Computed values

Task: estimate the PBEsol ΔSCF on r²SCAN+rVV10 geometries result for an N atom (in C7H15N2, which has no bond to the surface; bonded to H and 2 C; donating an H bond to O; one of 2 alike) of reacted N,N'-dimethyl-2,4-pentanediimine (enamine) (turned into C7H15N2 (with H from the slab, with no bond to the surface)) on α-cristobalite SiO2(101) surface with 4.9 single silanol groups per nm² (coverage 0.61 per nm²) (remark: its lab check passed, but had no case like this; other products may be lower).
Answer: N 1s XPS binding energy referred to the vacuum level of the surface before adsorption and calibrated to a single measured peak 405.18 eV

Q: What does r²SCAN+rVV10 give for a polar o-phase (Pca21) HfO2 (001) film with 2 layers of metal ions and vacuum on both sides (polar axis c, with 1 × (OH⁻ added on the positive face and H⁺ added on the negative face) per 26 Å² cell) (remark: not checked against measurements)?
A: The average metal–oxygen bond distance for O bonded to 2 cations at the negatively poled surface is 1.98 Å, the mean QTAIM charge of O coordinated by 2 cations at the negative-polarization surface is -1.23 e, the average metal–oxygen bond distance for O bonded to 3 cations at the negatively poled surface is 2.13 Å, the mean QTAIM charge of O coordinated by 3 cations at the negative-polarization surface is -1.33 e, the average metal–oxygen bond distance for O bonded to 4 cations at the negatively poled surface is 2.14 Å and the mean QTAIM charge of O coordinated by 4 cations at the negative-polarization surface is -1.32 e.

Q: What does rev-vdW-DF2 give for the splitting of Al(CH3)3* into Al(CH3)2* and CH3* on the aluminum-terminated (001) face of theta-CuAl2 after preadsorption of 21.9 copper atoms per square nanometer (1.46 nm² cell) (remark: this method puts whole depositions too far uphill; the surface itself rearranges; the layer rearranges into a lower form than its reference; an adsorbed state may be short-lived; the layer has a lower arrangement that the search missed; the layer is metastable; the products may have a lower form, or attract)?
A: The reaction energy with each species adsorbed separately is 0.47 eV.

Q: What does scalar-relativistic PBE0 give for a single gas-phase pair of neutral Nb and Pd atoms (lowest electronic state found, relative to the separate atoms) (remark: not checked against measurements)?
A: The interatomic potential at 0.3 Å is 11094.4 eV, the interatomic potential at 0.35 Å is 7605.9 eV, the interatomic potential at 0.4 Å is 5302.1 eV, the interatomic potential at 0.45 Å is 3737.0 eV, the interatomic potential at 0.5 Å is 2721.7 eV and the interatomic potential at 0.6 Å is 1551.6 eV.

Q: What does rev-vdW-DF2 + harmonic transition-state theory give for outward diffusion of N at the Si-terminated hexagonal MoSi2(10-11) surface (1.4 N atoms/nm², from its most stable site up to 2.15 Å deep to that on the surface) (remark: not checked against measurements)?
A: The rate constant at 200 °C expressed as log₁₀(k/s⁻¹) is 11.3, the rate constant at 300 °C expressed as log₁₀(k/s⁻¹) is 11.6 and the rate constant at 400 °C expressed as log₁₀(k/s⁻¹) is 11.8.

Q: What does DD-r²SCAN give for Ti in an interstitial position in alpha-Ge (in its lowest form at each charge)?
A: The isotropic elastic dipole in charge state +1 with the Fermi level at the VBM (positive for lattice expansion) is 6.4 eV.

Q: What does transition-state theory with Eckart tunneling on r²SCAN-D4//ωB97X-D3(BJ) give for the gas-phase ligand-exchange reaction Co(CH2CHCH2)(CO)3 + AlH3 → CoH(CO)3 + AlH2(CH2CHCH2) (remark: not checked against measurements)?
A: The log₁₀ of the rate coefficient in cm³ molecule⁻¹ s⁻¹ at 100 °C in the high-pressure limit is -22.7, the log₁₀ of the rate coefficient in cm³ molecule⁻¹ s⁻¹ at 200 °C in the high-pressure limit is -20.6, the log₁₀ of the rate coefficient in cm³ molecule⁻¹ s⁻¹ at 300 °C in the high-pressure limit is -19.3 and the log₁₀ of the rate coefficient in cm³ molecule⁻¹ s⁻¹ at 400 °C in the high-pressure limit is -18.3.

Task: estimate the transition-state theory on r²SCAN+rVV10 result for the ligand transfer F* + AlCl(CH3)2 → Cl* + AlF(CH3)2, which hands Cl to a top Al atom (originally bonded to 6 F) on α-AlF3(01-12) at its sixfold site (1.92 nm² cell) (remark: this method missed its lab check on barriers; a higher saddle may lie on the way; a lower path may exist; the products lie above the transition state).
Answer: log10 of the unimolecular rate constant in s⁻¹ at 150 °C, adsorbed state to transition state -2.8, log10 of the unimolecular rate constant in s⁻¹ at 250 °C, adsorbed state to transition state 0.1 and log10 of the unimolecular rate constant in s⁻¹ at 350 °C, adsorbed state to transition state 2.1

Q: What does DFT (PBEsol) give for the 90° (edge) 1/2⟨111⟩ dislocation in Mo (Im-3m) (Burgers vector 1/2⟨111⟩, line along ⟨112⟩, glide plane (110), dipole array with cores 24 Å apart) (remark: not checked against measurements)?
A: The (ΔV/V_bulk)_min of the atomic Voronoi cells at the core is -4.9 %, the upper limit of the per-atom Voronoi volume change with respect to the perfect crystal, core region is 15.5 % and the 25%-to-75% width of the edge component of the disregistry is 5.1 Å.

Q: What does ωB97M-V without VV10//ωB97X-D3(BJ) give for gaseous P(SiH3) (name: (silyl)phosphorus)?
A: The dipole moment is 0.42 D.

Task: estimate the r²SCAN+rVV10//rev-vdW-DF2 result for the reaction Si(CH3)2(N(C(CH3)(NCH3))(CH3))* → Si(CH3)(N(C(CH3)(NCH3))(CH3))* + CH3* on Ir(111) (remark: the same calculation in rev-vdW-DF2 missed its lab check; only an estimate, as no saddle converged).
Answer: forward barrier Ea,fwd, referenced to the adsorbed reactant 0.38 eV

Task: estimate the r²SCAN on r²SCAN+rVV10 geometries result for an O atom (bonded to O and 3 Mg of the surface) of reacted atomic O (turned into HO2 (with OH from the slab, on Mg)) on hydroxylated MgO(111) (13.1 bridging OH/nm²) (coverage 1.09 per nm²) (remark: other products may be lower).
Answer: ground-state partial charge on O from Bader analysis -0.82 e

Task: estimate the ωB97X-D3(BJ) result for gaseous Ir(CO)(PMe3) (name: carbonyl(trimethylphosphine)iridium).
Answer: Hirshfeld charge of the iridium atom -0.23 e, charge on the carbonyl ligand from Hirshfeld population analysis -0.06 e, Hirshfeld charge on the trimethylphosphine ligand 0.29 e, Hirshfeld atomic spin population of iridium 1.02, Hirshfeld Nα − Nβ for the carbonyl ligand -0.03 and net spin population on the trimethylphosphane ligand from Hirshfeld partitioning 0.01

Task: estimate the DFT (r2SCAN) result for an In atom (bonded to 5 O; 3.99 Å from the defect) at interstitial H (charge -1; as a hydroxyl; nearest metals Zn at 2.4 Å, Zn at 2.5 Å, Zn at 2.6 Å, In at 2.6 Å and Ga at 2.8 Å) in amorphous InGaZnO4 (remark: not checked against measurements; a learned potential made the glass; it may ionize in a larger cell; metals trap two of the electrons, and in HSE06 such forms are almost never as stable as charge +1; without the cell's charged background, about 0.2 eV higher per unit of positive charge; with the core hole its sign may differ).
Answer: In 1s binding energy shift in the initial-state approximation, relative to the In mean in the pristine film -0.15 eV and In 1s binding energy shift in the initial-state approximation, relative to the same atom without the defect 0.08 eV

Task: estimate the scalar-relativistic PBE0 result for an isolated pair of neutral P and Pd atoms (lowest electronic state found, classical scattering by the repulsive part of the potential, by centre-of-mass energy) (remark: not checked against measurements).
Answer: MTCS at 100 eV 3.61 Å², MTCS at 300 eV 2.30 Å², MTCS at 1000 eV 1.19 Å² and MTCS at 3000 eV 0.575 Å²

Task: estimate the ωB97X-D3(BJ) result for gaseous WCl5(NHMe) (name: pentachloro(methylamido)tungsten).
Answer: Hirshfeld charge of the tungsten atom 0.59 e, lowest Hirshfeld partial charge on any Cl atom -0.15 e, most positive Cl net atomic charge by Hirshfeld partitioning -0.08 e and Hirshfeld charge on the methylamido ligand 0.06 e